DFT results

According to TPSS, YScO3 (R-3c) (remark: doubtful: it includes the strain energy of another functional's geometry) has an energy relative to the R-3 phase of 50.93 meV per atom.